First-principles data

Q: What does rev-vdW-DF2//r2SCAN+rVV10 give for the reaction RuCp2 → C10H9Ru* + H* (by C-H scission; RuCp2 = bis(cyclopentadienyl)ruthenium) at a full inhibitor layer of 3-hexyne (bound by hexyne → C6H9* + ½ H2; 2.7 per nm²) on clean (111) facet of Cu (in-plane cell area 1.48 nm²) (remark: not checked against measurements; the inhibitors move aside, over an unknown barrier)?
A: The reaction energy to the adsorbed products, relative to the separated reactants is 0.77 eV.

Task: estimate the r2SCAN+rVV10 result for the reaction P-O + H2O → P-OH + H-O of one molecule with one P-O bond in phosphosilicate glass with one P to eight Si (modelled as Si32P4O74) (mean over 3 typical bonds) (remark: this method missed its lab check on reaction energies; the glass is a bond-switching model).
Answer: ΔEr with respect to the isolated gas molecule and the empty glass host (exothermic if < 0) 0.09 eV

Task: estimate the r2SCAN+rVV10 result for the reaction Si-OH + H2O → Si-OH + H2O of one molecule with one Si-OH bond in amorphous SiO2 containing one OH for every six silicon atoms (simulated as Si36O75H6) (at a representative 1.62 Å Si–O bond, with the attacked Si coordinated by 4 O, and the leaving O by 1 H and 1 Si at 118° to that bond) (remark: this method missed its lab check on reaction energies; the glass is a bond-switching model; an exchange, so it measures only a rearrangement of the glass).
Answer: final-state energy relative to the free reactant molecule and pristine glass (by-product in the gas phase, negative if exoergic) 0.00 eV

Q: What does rev-vdW-DF2//r2SCAN+rVV10 give for the etch step HF(g) → F (on 1 Al) + H (on 1 O) (HF splitting its H-F bond, starting over Al and O) on clean (0001)-oriented α-Al2O3 slab (1.37 nm² slab cell) (remark: not checked against measurements)?
A: The reaction energy from the separated reactants to the product is -2.29 eV.

Task: estimate the HSE06-D3(BJ)//r2SCAN+rVV10 result for the reaction C3H9OSi* + H* → C3H10OSi at a full inhibitor layer of (dimethylamino)trimethylsilane (bound by SiMe3(NMe2) + H* → SiC3H9* + C2H7N; 2.7 per nm²) on model native oxide of W: a-WO3, 4.1 OH nm⁻² (in-plane cell area 1.46 nm²) (remark: r2SCAN+rVV10 missed its lab check on layers' densities and losses; one patch of a glass that a learned potential made).
Answer: reaction energy with products at infinite separation 2.72 eV

Q: What does r2SCAN+rVV10 give for the reaction Ru(tmm)(CO)3 → Ru(tmm)(CO)2* + CO (Ru(tmm)(CO)3 = tricarbonyl(trimethylenemethane)ruthenium) at a full inhibitor layer of HCOOH (bound by HCOOH + NH2* → CHO2* + NH3; 4.3 per nm²) on a-Si3N4 surface bearing 4.3 NH2 groups and 4.3 NH groups per nm² (in-plane cell area 1.16 nm²) (remark: not checked against measurements; its edge-sharing tetrahedra may be unusually reactive; one patch of a glass that a learned potential made; the slab has a lower form)?
A: The reaction energy to the adsorbed products, relative to the separated reactants is 0.58 eV and the ΔE, separated reactants → separated products is 0.89 eV.

Task: estimate the rev-vdW-DF2 result for the reaction CH2C* → CH2* + C* on Ni/Si-terminated NiSi(010) (axes b < a < c) (remark: not checked against measurements).
Answer: reaction energy relative to isolated adsorbed species, without coadsorbate interactions 0.29 eV

Task: estimate the r2SCAN+rVV10//rev-vdW-DF2 result for Ti(cyclo[CCHCHCHCHCH])* → Ti* + cyclo[CCHCHCHCHCH]* on N/Ti-terminated TiN(100) (remark: this method puts whole depositions too far uphill).
Answer: reaction energy relative to isolated adsorbed species, without coadsorbate interactions 1.94 eV

Task: estimate the RPBE//rev-vdW-DF2 result for the reaction CH3N(C)CH2CH2N(CH)CH3* → CH3N(C)CH2CH2NCH3* + CH* on Al/Ni-terminated NiAl(110) (remark: not checked against measurements).
Answer: reaction energy relative to isolated adsorbed species, without coadsorbate interactions -0.05 eV

Q: What does RPBE//rev-vdW-DF2 give for the H-transfer step from adsorbed CHNC(CH3)NC to the Ru(0001) surface, CHNC(CH3)NC* → CNC(CH3)NC* + H* (remark: not checked against measurements)?
A: The reaction energy relative to isolated adsorbed species, without coadsorbate interactions is -0.37 eV.

Task: estimate the rev-vdW-DF2 result for the H-transfer step from adsorbed CH3C(O)2CHC(CH3)O to the Rh(211) surface, CH3C(O)2CHC(CH3)O* → CH3C(O)2CHC(CH2)O* + H* (remark: not checked against measurements).
Answer: reaction energy relative to isolated adsorbed species, without coadsorbate interactions -0.48 eV

Task: estimate the r2SCAN+rVV10//rev-vdW-DF2 result for the H-transfer step from adsorbed MoH(CO) to the Mo(110) surface, MoH(CO)* → Mo(CO)* + H* (remark: this method puts whole depositions too far uphill).
Answer: reaction energy relative to isolated adsorbed species, without coadsorbate interactions 0.21 eV

Task: estimate the HSE06-D3(BJ)//r2SCAN+rVV10 result for the reaction Al (second layer) + Ge (top layer) → Al (top layer) + Ge (second layer) (direct exchange between the top two layers; the two bonded atoms swap places directly, with no adatom or vacancy to help) on clean Si(001)-2×1 whose outermost atomic layer is Ge (in-plane supercell area 2.36 nm²) (remark: not checked against measurements; its electronic state is in doubt).
Answer: energy change of the reaction -0.31 eV

Task: estimate the ωB97M-V//r2SCAN+rVV10 result for the reaction Mo(CO)6 → Mo(CO)5* + CO on a-SiO2 substrate with 4.1 Si-CH3 sites per square nanometre (in-plane cell area 1.45 nm²) (remark: not checked against measurements; may include the release of crowding strain; one patch of a glass that a learned potential made; the slab may have a lower form).
Answer: reaction energy to the adsorbed products, relative to the separated reactants 0.31 eV, ΔE, separated reactants → separated products 0.51 eV and energy of desorption of the volatile product 0.20 eV

Task: estimate the r2SCAN+rVV10//rev-vdW-DF2 result for the CH3CHC(O)CHCHCHC + O → CH3CHC(O)CCHCHC + OH reaction with all species adsorbed on Ir(111) (remark: not checked against measurements).
Answer: reaction energy relative to isolated adsorbed species, without coadsorbate interactions 0.53 eV

Q: What does r2SCAN+rVV10//rev-vdW-DF2 give for MoNBr3_ads + H_ads → MoNBr2_ads + HBr_ads on Mo2N(001) (β phase, Mo/N-terminated) (remark: this method puts whole depositions too far uphill)?
A: The reaction energy relative to isolated adsorbed species, without coadsorbate interactions is 2.32 eV.

Task: estimate the rev-vdW-DF2//r2SCAN+rVV10 result for the reaction [C6H6N]* + Ru(tmm)(CO)3 → [C6H6N]Ru(tmm)(CO)2* + CO (Ru(tmm)(CO)3 = tricarbonyl(trimethylenemethane)ruthenium) at a full inhibitor layer of aniline (bound by aniline + OH* → C6H6N* + H2O; 2.7 per nm²) on amorphous TiO2 with 4.1×10¹⁴ OH/cm² (in-plane cell area 1.46 nm²) (remark: not checked against measurements; one patch of a glass that a learned potential made).
Answer: reaction energy to the adsorbed products, relative to the separated reactants 0.12 eV

Q: What does RPBE//rev-vdW-DF2 give for SiCl2CH2CHCH2(ads) → CH2CHCH2(ads) + SiCl2(ads) on NiSi2(111) with Si termination (remark: not checked against measurements)?
A: The reaction energy relative to isolated adsorbed species, without coadsorbate interactions is 0.42 eV.

Q: What does optB88-vdW//rev-vdW-DF2 give for the reaction SiF* → F* + Si* on Si-terminated C49-TiSi2(021) (axes a < c < b) (remark: not checked against measurements)?
A: The reaction energy relative to isolated adsorbed species, without coadsorbate interactions is 0.15 eV.

Task: estimate the r2SCAN+rVV10 result for the reaction SiH2Cl* → SiH2* + Cl* (decomposition of an adsorbed fragment; the group's Cl moves to a surface Si atom that is three or more bonds from its site, and its Si atom bonds to a surface Si atom that is two bonds from its site) at the two atoms of one dimer (Si-SiH2Cl and Si-Cl) on otherwise clean Si(001)-2×1, strained by +3.0% in its plane (2.51 nm² cell) (remark: not checked against measurements; a bare dimer is flat rather than buckled in some state; on this stretched face a flat dimer may be lower; the path was followed in a higher electronic state).
Answer: energy change of the reaction -0.79 eV

Task: estimate the rev-vdW-DF2 result for cleavage of chlorine from surface-bound SiCl3, with SiCl2 and Cl both staying adsorbed, on NbSi2(10-12) terminated by silicon (remark: not checked against measurements).
Answer: reaction energy relative to isolated adsorbed species, without coadsorbate interactions -0.39 eV

Task: estimate the rev-vdW-DF2//r2SCAN+rVV10 result for the reaction HfCp(NMe2)3 → Hf(C5H5)(NMe2)2* + NMe2* (HfCp(NMe2)3 = (cyclopentadienyl)tris(dimethylamido)hafnium) on clean (110) facet of W (in-plane cell area 1.13 nm²) (remark: not checked against measurements).
Answer: reaction energy from the separated reactants to the adsorbed products, with the surface annealed -3.61 eV

Q: What does r2SCAN+rVV10//rev-vdW-DF2 give for the reaction AlBr* → Al* + Br* on Al-terminated γ-TiAl(110) (remark: this method puts whole depositions too far uphill; the slab's lower magnetic state isn't used)?
A: The reaction energy relative to isolated adsorbed species, without coadsorbate interactions is 0.95 eV.

Task: estimate the optB88-vdW//rev-vdW-DF2 result for the reaction Al(CH3CH(CH2)CH3)(Cp)* → Al(Cp)* + CH3CH(CH2)CH3* on Al-terminated Al3Ta(110) (remark: this method puts whole depositions too far uphill).
Answer: reaction energy relative to isolated adsorbed species, without coadsorbate interactions 0.15 eV

Q: What does ωB97M-V//r2SCAN+rVV10 give for the reaction O-H* + HfCp2Cl2 → O-Hf(C5H5)Cl2* + CpH (HfCp2Cl2 = dichlorobis(cyclopentadienyl)hafnium) at a full inhibitor layer of aniline (bound by aniline + OH* → C6H6N* + H2O; 4.2 per nm²), less one molecule per cell, on amorphous HfO2 with 6.7×10¹⁴ OH/cm² (in-plane cell area 1.19 nm²) (remark: not checked against measurements; one patch of a glass that a learned potential made; other bonds change too)?
A: The reaction energy to the adsorbed products, relative to the separated reactants is -0.22 eV and the ΔE, separated reactants → separated products is 0.05 eV.

Q: What does optB88-vdW//rev-vdW-DF2 give for the reaction Al(CH3CH(CH2)CH3)2(acac)* → Al(CH3CH(CH2)CH3)2* + acac* on Al-terminated θ-CuAl2(001) (acac: acetylacetonate) (remark: this method puts whole depositions too far uphill; the surface itself rearranges)?
A: The reaction energy relative to isolated adsorbed species, without coadsorbate interactions is 0.33 eV.

Task: estimate the r2SCAN+rVV10//rev-vdW-DF2 result for the reaction Hf(HN(CH3)2)(N(CH3)2)2(NH)* → Hf(N(CH3)2)2(NH)* + HN(CH3)2* on Hf/N-terminated HfN(100) (remark: this method puts whole depositions too far uphill; the program warned about an electronic state).
Answer: reaction energy relative to isolated adsorbed species, without coadsorbate interactions -0.01 eV

Q: What does rev-vdW-DF2 give for the reaction PH3* → PH2* + H* on Al/Co-terminated CoAl(110) (remark: not checked against measurements)?
A: The reaction energy relative to isolated adsorbed species, without coadsorbate interactions is -1.10 eV.

Task: estimate the RPBE//r2SCAN+rVV10 result for the reaction Cl(g) + H* → HCl(g) (abstraction by a radical) at a surface Ge atom next to Si on hydrogen-terminated Si(001)-2×1 surface (in-plane supercell area 2.36 nm²) (remark: not checked against measurements).
Answer: energy of reaction between isolated reactants and isolated products -1.47 eV, reaction energy from separated reactants to adsorbed products, before desorption -1.40 eV and energy required to desorb the gaseous product -0.07 eV

Task: estimate the rev-vdW-DF2 result for AlI2(ads) → AlI(ads) + I(ads) on IrAl(110) with mixed Al/Ir termination (remark: this method puts whole depositions too far uphill).
Answer: reaction energy relative to isolated adsorbed species, without coadsorbate interactions -0.50 eV

Task: estimate the r2SCAN on r2SCAN+rVV10 geometries result for the reaction B-C + H2 → B-H + H-C of one molecule with one B-C bond in amorphous Si28B24N54C8H10 cell representing SiBCN with 8 at.% H (attack on B bonded to 1 N and 2 C, at one 1.64 Å bond chosen for a low-energy TS, the leaving C linked to 2 B and 2 Si with angles of 91°, 117° and 121° to that bond) (remark: the same calculation in r2SCAN+rVV10 missed its lab check on reaction energies; the glass is a bond-switching model; this glass's gap and easiest reactions may be those of defects).
Answer: ΔEr with respect to the isolated gas molecule and the empty glass host (exothermic if < 0) -1.03 eV

Task: estimate the PBE0-D3(BJ) on r2SCAN+rVV10 geometries result for the reaction Si-O + H2O → Si-OH + H-O of one molecule with one Si-O bond in Al2SiO5 in non-crystalline form (one reaction site chosen for a low transition state: 1.61 Å bond, attacked Si 4-fold coordinated by O, leaving O linked to 1 Si and 1 Al at 122° from the bond) (remark: the same calculation in r2SCAN+rVV10 missed its lab check on reaction energies; a learned potential made the glass; other bonds change too; the search is unsure in glasses with a metal; the attacked bond doesn't fully break).
Answer: ΔEr with respect to the isolated gas molecule and the empty glass host (exothermic if < 0) -0.40 eV